Simulation summary

Formula	Symmetry	Functional	N(EF) [per eV per atom]
IrZn	#187	r2SCAN	0.37
Sc4SbTe3	Cmmm	r2SCAN+rVV10	0.61
Y2Sc5Ni3	#36	r2SCAN	0.96
Ag2AuGa	#62	r2SCAN	0.23
Nb14FePt	#123	r2SCAN	0.74
YRhPt	#74	r2SCAN	0.77
CaRu2GeAs	I4mm	r2SCAN	0.53
Ca6Pd5	#71	r2SCAN	0.36
CaLa2InC	#123	r2SCAN	1.02
Sc4PdInGa2	#166	r2SCAN	0.48
Sc3CoIn3Sn2	#189	r2SCAN	0.34
CaPd5Ga7	#44	r2SCAN	0.36
Y4Ni2Pd	I-42d	r2SCAN	0.58
Y5ZnBi2	#62	r2SCAN+rVV10	0.42
Mg6RhBi2	#71	r2SCAN+rVV10	0.28
La4RuAl	#15	r2SCAN	1.11
Heusler ErPd2Sn	-	r2SCAN	0.43
La6CuIn3	#58	r2SCAN	0.60
Y2MgPd3Al4	#115	r2SCAN	0.63
HfFeNiAl	F-43m	r2SCAN	0.42
Sc2NiGa8	#123	r2SCAN	0.29
TiRhPdAu	Pmmm	r2SCAN	0.19
Ba3Pd2Bi7	#65	r2SCAN+rVV10	0.57
Pd2Cu5Ag	I4/mmm	r2SCAN	0.31
ScMn3P2	#12	r2SCAN	0.40
Sc3VC3	#63	r2SCAN	0.093
Sr3Ir7Ga2	#166	r2SCAN	0.40
Sr2LaCu4O8	Cmmm	r2SCAN	0.15
Ba6AuP2	#12	r2SCAN+rVV10	0.45
Sr3Ac2N4	#12	r2SCAN	0.18
MgZrAu6	#12	r2SCAN	0.32
Sr2Cu3Ga2	#12	r2SCAN	0.50